Computed values

crystal & space group & case & method & remark & result \\
\hline
tetragonal LiRaAgAs2 & I-4m2 & (100) slab, 9.2 Å slab & r2SCAN & - & E_vac − E_F 2.87 eV \\
MgTa2O6 & P42/mnm & Au substituting for Ta, 1 in 8 & PBEsol & doubtful & average distance from the impurity site to the 6 nearest atoms 2.000 Å \\
ZrTi3N2 & Amm2 & - & r2SCAN & - & cell length a 3.096 Å; cell parameter along the b axis 6.999 Å; unit cell dimension c 7.329 Å; ρ 5.496 g/cm^3; mean nearest-neighbour distance 2.108 Å; shortest nearest-neighbor distance 2.072 Å \\
K2Li2SnTe4 & - & (110) film, about 9 Å thick (on the ordered crystal's own axes), with S for the outermost Te & N12-SX & - & calculated minimum vertical band gap 2.371 eV \\
orthorhombic PtNi2Al3 & Pmmm & Si incorporated on the Al sublattice (next to 6 Al, 6 Ni and 2 Pt), 1 out of 12 & r2SCAN & - & cell length a 2.944 Å; cell parameter along the b axis 5.815 Å; unit cell dimension c 8.828 Å; average distance from the impurity site to the 14 nearest atoms 2.660 Å; ΔV_atom/V_atom -0.487 % \\
Mg7Al & I4/mmm & neutral Mg vacancy (next to 12 Mg), 40-atom cell, Al-rich & PBEsol & doubtful & energy of formation 0.80 eV \\
Nb2Mo & I4/mmm & (001) surface, 14.6 Å film & HSE06 & - & E_vac − E_F 3.79 eV \\
tetragonal Au5CuBi4 & I4 & - & MACE-MPA-0 (machine-learned potential) & - & formation energy -0.03 eV/atom \\
monoclinic Ti7CN6 & C2/m & - & r2SCAN & - & cell length a 9.957 Å; cell parameter along the b axis 3.001 Å; unit cell dimension c 9.008 Å \\
trigonal La2Fe3 & P-3m1 & (10-10) slab, 3.5 Å slab & HISS & - & net magnetization 1.13 μB per atom \\
rhombohedral Nb2CSe2 & R-3m & nanosheet, 2L & LDA (VWN) & - & DOS within ~0.2 eV of E_F 0.237 states/eV per atom \\
tetragonal Sc5CN4 & I4/m & (100) slab, 10.7 Å slab & MACE-MPA-0 (machine-learned potential) & - & E_surf 1.84 J/m² \\
α-cuprous aluminum tetrabromide & - & (101) slab, 5.0 Å slab & HSE12 & - & E_vac − E_CBM 2.56 eV \\
Sr2PdAuIn4 & Amm2 & (010) surface, 4.6 Å film & MACE-MPA-0 (machine-learned potential) & - & E_surf 0.67 J/m² \\
orthorhombic In2GaAs3 & Cmc21 & (100) slab, 8.2 Å slab & PBEsol & - & ionisation energy 5.07 eV \\
PtTa2S4Se2 & - & Cl incorporated on the Se sublattice in a sheet, 1 out of 10 & PET-OMat-S (machine-learned potential) & - & substitution energy -0.36 eV \\
Mg2Cd2ZnTe5 & I-4m2 & In substituting for Cd, 25% In & HSE06 & - & calculated energy gap between occupied and unoccupied states 0.000 eV \\
orthorhombic SrCaY4O8 & Amm2 & - & LDA & doubtful & hole conductivity effective mass (directional harmonic mean) 1.335 m0 \\
monoclinic Zr3TiMoC4 & Cm & - & MACE-MPA-0 (machine-learned potential) & - & Voigt–Reuss–Hill shear modulus 129.6 GPa; isotropic Young's modulus in the Voigt–Reuss–Hill (VRH) scheme 321.1 GPa; highest zone-center phonon frequency of the computed cell 680.5 cm⁻¹; E_mix (ref. Ti4MoC4 and Zr4MoC4, both I4/m) 31.98 meV/atom; VRH Poisson's ratio 0.239; isotropic aggregate V_P 7.624 km/s \\
Nb8NiPt3 & C2/m & - & PBEsol & - & K_0 219 GPa \\
tetragonal CaMg4Au2 & P42/mnm & (001) slab, 4.4 Å slab & PBEsol & doubtful & E_vac − E_F 3.56 eV \\
InGaAl2P2Sb2 & Cm & (010) surface, 4.1 Å film & r2SCAN & - & E_surf 0.42 J/m² \\
monoclinic BiSbGeO5 & Cm & - & vdW-DF3-opt2 & doubtful: it includes the strain energy of another functional's geometry & E_mix (ref. Bi2GeO5 and Sb2GeO5, both Cmc21) 5.481 meV/atom \\
titanite-type CaGe2O5 & C2/c & Co incorporated on the Ca sublattice, 1 out of 4 & PBEsol & - & calculated energy gap between occupied and unoccupied states 0.656 eV \\
trigonal InAl3P2Sb2 & P3m1 & (11-20) slab, 6.3 Å slab & HSE06 & - & ionisation energy 5.54 eV \\
hexagonal Mn10Ge3Si3 & P-62m & neutral Ge-on-Si antisite, 32-site supercell & r2SCAN & - & DOS within ~0.4 eV of E_F 0.418 states/eV per atom; spin polarisation near the Fermi level -23.01 %; total spin moment per cell 58.05 μ_B; largest local spin magnetic moment μ_spin 3.447 μ_B \\
orthorhombic Zr2TiIr2In3 & Amm2 & - & MACE-MPA-0 (machine-learned potential) & without LO-TO splitting & highest-frequency Γ mode without LO–TO splitting 183 cm⁻¹ \\
orthorhombic Zr3CoSi2 & Pnma & (001) slab, 10.3 Å slab & GAM & - & DOS within ~0.2 eV of E_F 0.887 states/eV per atom \\
rhombohedral La2SbSe & R-3m & (11-20) slab, 6.6 Å slab & HSE06 & - & E_vac − E_F 3.13 eV \\
orthorhombic CsRb2MgBr5 & Immm & - & HISS & - & average electron effective mass 0.37 m0 \\
orthorhombic IrRh3 & Pmmm & (110) slab, 6.6 Å slab & LDA & - & DOS within ~0.2 eV of E_F 1.540 states/eV per atom \\
tetragonal Ir2Ni & I4/mmm & (001) slab, 10.8 Å slab & PBEsol & - & calculated energy gap 0.00 eV \\